{"compound": "KMnF3(100) on top of AgBr(100)", "method": "r2SCAN+rVV10", "W_sep [J/m²]": 0.626, "smallest cross-interface atomic separation [Å]": 2.67, "interfacial dipole energy [eV]": -0.748}
{"compound": "Ir3Si4(100) on top of bcc W(111)", "method": "r2SCAN+rVV10", "W_sep [J/m²]": 4.70, "smallest cross-interface atomic separation [Å]": 2.43, "work function difference (Ir3Si4 minus W) [eV]": 0.658}
{"compound": "Co2Si(001) on top of Rb2PtS2(001)", "method": "r2SCAN+rVV10", "remark": "this method failed a lab check: work of separation", "W_sep [J/m²]": 0.591}
{"compound": "FeNi(101) on top of Mg(10-10), lattice match 3", "method": "r2SCAN+rVV10", "W_sep [J/m²]": 2.49, "smallest cross-interface atomic separation [Å]": 2.41, "work function difference (FeNi minus Mg) [eV]": 1.16}
{"compound": "Tl(10-10) on top of hexagonal Co(0001)", "method": "r2SCAN+rVV10", "W_sep [J/m²]": 1.86, "smallest cross-interface atomic separation [Å]": 2.68, "work function difference (Tl minus Co) [eV]": -1.42}
{"compound": "Mg(0001) on top of Ti5Si3(0001)", "method": "r2SCAN+rVV10", "W_sep [J/m²]": 1.85, "smallest cross-interface atomic separation [Å]": 2.62, "work function difference (Mg minus Ti5Si3) [eV]": -0.515}
{"compound": "Fm-3m NdSe(100) on R-3m Sb2Te2Se(0001)", "method": "r2SCAN+rVV10", "remark": "this method failed a lab check: work of separation", "W_sep [J/m²]": 0.749}
{"compound": "Li2Se(110) on top of Cu2CdGeTe4(110), lattice match 2", "method": "r2SCAN+rVV10", "W_sep [J/m²]": 0.607, "smallest cross-interface atomic separation [Å]": 2.35, "interfacial dipole energy [eV]": -0.192}
{"compound": "ErSb(100) on top of LaZn5(11-21)", "method": "r2SCAN+rVV10", "W_sep [J/m²]": 1.36, "smallest cross-interface atomic separation [Å]": 2.65, "work function difference (ErSb minus LaZn5) [eV]": 0.251}
{"compound": "Pmmn Cu3Ge(001) on Fm-3m MgO(100)", "method": "r2SCAN+rVV10", "remark": "this method failed a lab check: work of separation", "W_sep [J/m²]": 0.703}
{"compound": "PrHg(110) on top of Mo(110)", "method": "r2SCAN+rVV10", "W_sep [J/m²]": 2.95, "smallest cross-interface atomic separation [Å]": 2.79, "work function difference (PrHg minus Mo) [eV]": -1.29}
{"compound": "film of Pt(111) on HfO2(210) (polar orthorhombic hafnia structure)", "method": "r2SCAN+rVV10", "remark": "this method failed a lab check: a work of adhesion's change between two substrates", "W_sep [J/m²]": 1.57, "W_adh (upper limit 2 × metal surface energy) [J/m²]": 1.57, "contact angle [°]": 104}
{"compound": "c-BN(110) on top of Ho2O3(110)", "method": "r2SCAN+rVV10", "W_sep [J/m²]": 1.93, "smallest cross-interface atomic separation [Å]": 1.47, "interfacial dipole energy [eV]": 3.05}
{"compound": "Pm-3m HoHg(110) on P4/nmm Ba2OTe(001), fit 2", "method": "r2SCAN+rVV10", "remark": "this method failed a lab check: work of separation", "W_sep [J/m²]": 0.657}
{"compound": "Pm-3m PrMg(110) on Pm-3m SrTiO3(110), fit 2", "method": "r2SCAN+rVV10", "remark": "this method failed a lab check: work of separation", "W_sep [J/m²]": 2.43}
{"compound": "C2/m AlNbO4(110) on Pm-3m LaAlO3(110)", "method": "r2SCAN+rVV10", "W_sep [J/m²]": 2.07, "smallest cross-interface atomic separation [Å]": 1.86, "interfacial dipole energy [eV]": 0.623}
{"compound": "I-42d AgAlTe2(110) on P63/mmc TlInS2(10-10)", "method": "r2SCAN+rVV10", "W_sep [J/m²]": 0.299, "smallest cross-interface atomic separation [Å]": 2.27, "interfacial dipole energy [eV]": 0.925}
{"compound": "ferroelectric orthorhombic HfO2(110) on top of PbS(110)", "method": "r2SCAN+rVV10", "W_sep [J/m²]": 0.943, "smallest cross-interface atomic separation [Å]": 2.34, "interfacial dipole energy [eV]": -0.307}
{"compound": "In(101) on top of TaB(001), lattice match 3", "method": "r2SCAN+rVV10", "W_sep [J/m²]": 2.53, "smallest cross-interface atomic separation [Å]": 2.40, "work function difference (In minus TaB) [eV]": 0.321}
{"compound": "P63/mmc SrIn2P2(0001) on Fm-3m AgBr(100), fit 3", "method": "r2SCAN+rVV10", "W_sep [J/m²]": 0.999, "smallest cross-interface atomic separation [Å]": 2.61, "interfacial dipole energy [eV]": 0.146}
{"compound": "Ba3V2O8(0001) on top of SrAl4O7(110)", "method": "r2SCAN+rVV10", "W_sep [J/m²]": 1.26, "smallest cross-interface atomic separation [Å]": 1.77, "interfacial dipole energy [eV]": -1.42}
{"compound": "R-3 MgTiO3(0001) on P63/mmc WSe2(0001)", "method": "r2SCAN+rVV10", "W_sep [J/m²]": 0.422, "smallest cross-interface atomic separation [Å]": 2.95, "interfacial dipole energy [eV]": 0.241}
{"compound": "P63/mmc Ti(0001) on C2221 Y3TaO7(110), fit 2", "method": "r2SCAN+rVV10", "remark": "this method failed a lab check: work of separation", "W_sep [J/m²]": 2.62}
{"compound": "Pnma MoO3(100) on R-3m KPrO2(10-14)", "method": "r2SCAN+rVV10", "W_sep [J/m²]": 0.667, "smallest cross-interface atomic separation [Å]": 2.75, "interfacial dipole energy [eV]": 2.67}